DFT results

[PBEsol] monoclinic GaAlO3 in C2/m: highest zone-centre vibration of the computed cell = 780.0 cm⁻¹, energy of mixing from Ga2O3 and Al2O3 in the C2/m structure = 22.95 meV/atom
[PBE] AlYSc2Si4O14 in C2: highest zone-centre vibration of the computed cell = 1071 cm⁻¹
[PBE] InTlF6 in R-3: highest zone-centre vibration of the computed cell = 530.7 cm⁻¹, energy of mixing from InF3 and TlF3 in the R-3c structure = 4.506 meV/atom
[PET-OMat-S (machine-learned potential)] LiCs2SbI4Br2 in Pm: highest zone-centre vibration of the computed cell = 294.4 cm⁻¹
[r²SCAN] In4AsP3 in Amm2: highest zone-centre vibration of the computed cell = 321.8 cm⁻¹
[PBE] CdZnO2 in P-4m2: highest zone-centre vibration of the computed cell = 476.5 cm⁻¹, energy of mixing from ZnO and CdO in the F-43m structure = 22.82 meV/atom
[LDA] Si2SnGe in P-4m2: highest zone-centre vibration of the computed cell = 382.3 cm⁻¹, energy of mixing from SiSn and SiGe in the F-43m structure = 32.34 meV/atom
[PBE] Cd2P3I in C2/c: highest zone-centre vibration of the computed cell = 445.8 cm⁻¹
[r²SCAN] NaLiCl2 in P4/mmm (remark: doubtful: the result may have an error that comes from the set-up or the analysis): highest zone-centre vibration of the computed cell = 411.2 cm⁻¹
[PBE] TiSiC2 in P3m1: highest zone-centre vibration of the computed cell = 742.6 cm⁻¹
[PET-OMat-S (machine-learned potential)] CoMnBa2O6 in P-3m1: highest zone-centre vibration of the computed cell = 630.0 cm⁻¹
[PET-OMat-S (machine-learned potential)] TiWMoHfO8 in Pmmm (remark: doubtful: it relaxed to a cell whose proportions differ from the given one's by over 8%): highest zone-centre vibration of the computed cell = 810.4 cm⁻¹, energy of mixing from HfW2TiO8 and HfMo2TiO8 in the Pmmm structure = -3.093 meV/atom